r2SCAN gives BaCa2Sn (space group Cmcm) an elastic constant (C11) of 45.0 GPa, an elastic constant (C12) of 14.2 GPa, an elastic constant (C13) of 26.0 GPa, an elastic constant (C22) of 44.9 GPa, an elastic constant (C23) of 9.2 GPa and an elastic constant (C33) of 26.2 GPa.
r2SCAN+rVV10 predicts that La4SiTe2Se (space group P2/m) has an elastic constant (C44) of 52.7 GPa, an elastic constant (C55) of 51.8 GPa, an elastic constant (C66) of 36.9 GPa, an elastic constant (C15) of -22.5 GPa, an elastic constant (C25) of 22.5 GPa and an elastic constant (C35) of 0.2 GPa.
r2SCAN predicts that Zr2NbPt (space group Ama2) has an elastic constant (C44) of 97.0 GPa, an elastic constant (C55) of 51.2 GPa and an elastic constant (C66) of 51.4 GPa.
r2SCAN+rVV10 predicts that C10H5F4MnO2 (space group P-1) has an elastic constant (C11) of 23.5 GPa, an elastic constant (C12) of 6.9 GPa, an elastic constant (C13) of 8.1 GPa, an elastic constant (C22) of 17.8 GPa, an elastic constant (C23) of 11.7 GPa and an elastic constant (C33) of 23.8 GPa.
r2SCAN predicts that Y2PdIn8 (space group P4/mmm) has an elastic constant (C11) of 113 GPa, an elastic constant (C12) of 37.1 GPa, an elastic constant (C13) of 47.6 GPa, an elastic constant (C33) of 110 GPa, an elastic constant (C44) of 27.5 GPa and an elastic constant (C66) of 27.8 GPa.
r2SCAN gives GdLu7O12 (space group I212121) an elastic constant (C11) of 241 GPa, an elastic constant (C12) of 119 GPa, an elastic constant (C13) of 119 GPa, an elastic constant (C22) of 241 GPa, an elastic constant (C23) of 119 GPa and an elastic constant (C33) of 243 GPa.
r2SCAN+rVV10 predicts that CoPt3Se8 (space group R-3m) has an elastic constant (C11) of 141 GPa, an elastic constant (C12) of 62.2 GPa, an elastic constant (C13) of 19.7 GPa, an elastic constant (C33) of 60.1 GPa, an elastic constant (C44) of 3.5 GPa and an elastic constant (C14) of -3.0 GPa.
r2SCAN predicts that SmIr3B2 (space group P6/mmm) has an elastic constant (C11) of 474 GPa, an elastic constant (C12) of 127 GPa, an elastic constant (C13) of 211 GPa, an elastic constant (C33) of 303 GPa and an elastic constant (C44) of 135 GPa.